Simulation summary

According to r²SCAN, Al1 As2 Hf5 Zr1 [Amm2] has a density of states within about 0.4 eV of the Fermi level of 0.336 states/eV per atom, a shear modulus (Hill average) of 72.63 GPa, a Young's modulus (Hill average) of 184.3 GPa, an energy of mixing from Zr6AlAs2 and Hf6AlAs2 in the P-62m structure of 16.83 meV/atom, a Poisson's ratio (Hill average) of 0.269 and a longitudinal speed of sound in a polycrystal of 4.589 km/s.
According to HSE, a V_Pt[0] center (site 1 of 4) in Ca2 P3 Pt7 Sc1 [I-4m2] (supercell of 26 atoms) has a density of states within about 0.4 eV of the Fermi level of 0.267 states/eV per atom.